DFT results

compound & space group & functional & remark & energy of mixing from Ru2As3P and Ru2As3Bi in the Pm structure [meV/atom] \\
\hline
Ru$_4$As$_6$BiP & No. 8 & r2SCAN-L & doubtful: it includes the strain energy of another functional's geometry & 14.47 \\